First-principles data

Formula; Space group; Method; Reflectance (450 nm) [%]; Reflectance (550 nm) [%]; Reflectance (633 nm) [%]; Reflectance (650 nm) [%]
tetragonal HfCoNi2; No. 123; r2SCAN; 59; 64; 59; 59